DFT results

r²SCAN+rVV10 gives the band of the Si-O stretch of O bonded to Hf and Si (mixed with the Hf-O stretch of O bonded to Hf and Si; one mode per cell) at the reacting site before the step O-HfCl3* + tBuOH → O-HfCl2(OtBu)* + HCl (earlier: HfCl4 binds at O-H and loses Cl as HCl) on α-cristobalite SiO2(101) with 4.9 single silanols per nm² (1.6 nm² cell) a mean length of the bonds involved in the stretch of 1.620 angstrom, a longitudinal Cartesian force constant between the bonded atoms of 23.5 eV/Å² and a share of the assigned vibration in the band of 53 %.
HSE predicts that substitutional nitrogen (N_O) near the interface in an amorphous Al2O3-on-InGa3Zn2O8 stack, both layers amorphous (5.2 Å deep in the a-Al2O3 layer measured from interface 1, bonded to 4 Al) (remark: one site in one model; includes a wider rearrangement of the stack; not converged with the cell's size; this method missed its lab check; includes rebonding) has a mass-weighted atomic displacement on charge capture or emission, ΔQ (+5/+3) of 19.6 amu^½ Å.
r²SCAN gives the point defect Au_i in cubic Sc2O3 a shortest Au–O bond length, q = +5 of 2.01 angstrom, a shortest Au–O bond length, q = +4 of 2.02 angstrom, a shortest Au–O bond length, q = +2 of 2.02 angstrom and a shortest Au–O bond length, q = -1 of 2.29 angstrom.
r²SCAN predicts that a Zn atom (bonded to 4 O; 3.44 Å from the defect) at an O vacancy with one H 4.3 Å away (charge +1; as H on metal; the missing O was bonded to 2 In and 1 Ga; the metals nearest to the vacant site are Ga at 1.9 Å, In at 2.4 Å, In at 2.9 Å, Zn at 3.3 Å and Zn at 4.0 Å) in a-InGaZnO4 at a low density of 4.75 g/cm³ (remark: such values missed their lab check; a learned potential made the glass) has a nuclear quadrupole coupling constant C_Q of ⁶⁷Zn of -31.2 MHz and an electric field gradient asymmetry parameter of 0.19.
r²SCAN ΔSCF on r²SCAN+rVV10 geometries gives an N atom (in C12H30N4W; bonded to 2 C and W, and to Ta of the surface) of reacted W(NtBu)2(NMe2)2 (split into C10H24N3W (on N and Ta) and C2H6N (on Ta)) on TaN(100) (cubic, clean, distorted) (adsorbed at an areal density of 0.65/nm²) (remark: not checked against measurements; the thin slab distorts; the surface is metastable, as it has a lower form; the slab is probably too thin, so it may be 0.4 eV off; other products may be lower) a core-level N 1s binding-energy shift (relative to N bonded to 2 C and W in gaseous W(NtBu)2(NMe2)2, after adding the adsorbate-free surface's work function) of -1.29 eV, an initial-state part of the N 1s shift (relative to N bonded to 2 C and W in gaseous W(NtBu)2(NMe2)2, after adding the adsorbate-free surface's work function) of 0.51 eV and a final-state (screening) part of the N 1s shift (relative to N bonded to 2 C and W in gaseous W(NtBu)2(NMe2)2, after adding the adsorbate-free surface's work function) of -1.80 eV.
GGA-PBEsol predicts that the band of the antisymmetric C-H stretch of CH3 bonded to N (mixed with the antisymmetric C-H stretch of CH3 bonded to Si; the higher in wavenumber of 2 such; 2 modes per cell) at the reacting site after the step SiMe2(NMe2)2 → SiMe2(NMe2)* + NMe2* on clean (0001) face of α-phase Al2O3 (A_cell = 1.4 nm²) (remark: not checked against measurements; other bonds also changed, which the equation doesn't show; the product may have lower forms; rough, from few k-points) has an in-plane IR intensity per cell (x + y) of 29 km/mol.
r²SCAN gives cleavage along a (100) plane decorated with F interstitials in Cu in #225 (Γ_F = 3.92 nm⁻² (1 per 4 primitive 2D cells), cell charge q = 0, cut between atomic planes spaced by 1.79 Å, post-cleavage state with F on the geometry-optimized surface) an electron work function (of the face with F) of 5.15 eV.
PBEsol on HSE06 geometries predicts that the point defect Pt_Ga in β-Ga2O3 (charge 0, spin 1/2, on the Ga site with 6 O at a mean 2.00 Å, about C1 symmetry, nucleus: O with 2 Ga at 1.81 to 1.89 Å and 1 Pt at 2.23 Å, 2.23 Å from the atom with the most spin) has an isotropic ¹⁷O hyperfine constant A_iso of -113 MHz, a ¹⁷O anisotropic hfi parameter (A∥ − a)/2 of -26.0 MHz, a CQ(¹⁷O) of 4.91 MHz and a spin-up minus spin-down electron count in the atom's Voronoi cell of 0.173 electrons.
harmonic transition-state theory on rev-vdW-DF2 gives the reaction Co(tmeda)(C2H5)Cl* → Co(tmeda)Cl* + C2H5* on Co(0001) (tmeda: tetramethylethylenediamine) (remark: this method missed its lab check on barriers; the path may rise further; the barrier may be far too high, as the path may not begin at the reactant's lowest pose; only an estimate, as no saddle converged) a log10 of the forward rate constant in s⁻¹ at 200 °C of 1.0, a log10 of the forward rate constant in s⁻¹ at 300 °C of 2.8 and a log10 of the forward rate constant in s⁻¹ at 400 °C of 4.0.
rev-vdW-DF2 gives NH2 on NH-precovered Mo(321) (12.6 NH/nm²) (lateral cell area: 1.11 nm²) a net atoms-in-molecules (AIM) charge of the adsorbate of -0.49 e, a work-function difference between the surface with and without the adsorbate of -0.18 eV and an ω_max of the adsorbate (harmonic) of 3439 cm^-1.
HSE06 on r²SCAN geometries predicts that an O atom (bonded to 4 Zn; 2.58 Å from the defect) at interstitial H (charge -1; as H on metal; nearest metals Zn at 1.6 Å, Zn at 1.7 Å, Zn at 2.4 Å, Zn at 2.4 Å and Zn at 3.0 Å) in a-Ga-Zn-O (cation ratio Ga:Zn = 1:5) (remark: such values missed their lab check; a learned potential made the glass; usually not the lowest form at this charge) has a ¹⁷O quadrupolar coupling constant C_Q of 2.84 MHz.
RPBE + harmonic transition-state theory on rescaled rev-vdW-DF2 geometries and vibrations gives outward diffusion of C at the stepped Ru(10-15) surface (1.0 C atoms/nm², from its most stable site 2.15 to 4.3 Å deep to that up to 2.15 Å deep) (remark: the same calculation in rev-vdW-DF2 missed its lab check) a log₁₀(k/s⁻¹) at 200 °C of -3.1, a log₁₀(k/s⁻¹) at 300 °C of -0.3 and a log₁₀(k/s⁻¹) at 400 °C of 1.7.